Calculated properties

Cl-terminated Si(100)-(2×1) (one Cl per dimer atom), etch step (*Si)2SiCl2 + H2O(g) → (*Si)SiCl2(OH) + *SiH (H2O breaking the Si-Si back bond; once the site has reacted with 1 Cl2), supercell cross-section 1.18 nm²; r2SCAN+rVV10 (remark: includes the strain of a crowded layer); dipole change Δμ per cell along the outward surface normal (TS minus starting surface): 0.26 e Å; Hirshfeld partial charge on the reacting oxygen in the transition state: -0.15 e; Hirshfeld partial charge on the reacting hydrogen in the transition state: 0.12 e; change in surface-normal dipole per cell with products adsorbed vs. the pre-reaction surface (outward positive): 0.06 e Å
OH-terminated SiO₂(101) (α-cristobalite, single silanols, 4.9 OH nm⁻²), etch step (*O)TiF3 + HF(g) + H2O(g) → *OH + H2O(g) + TiF4(g) (HF breaking the last Ti-O back bond, with H2O as the proton's relay; once the site has reacted with 2 HF; Ti in place of the reacting Si atom; the site also has a dative bond to *OH), supercell cross-section 1.63 nm²; r2SCAN+rVV10; dipole moment change Δμ_z per cell (z pointing out of the surface, after minus before the step, any volatile product removed): 0.24 e Å